formula	symmetry	theory	remark	highest optical phonon frequency at Γ [cm⁻¹]
CdSnO2	P4mm	rev-vdW-DF2	without LO-TO splitting	468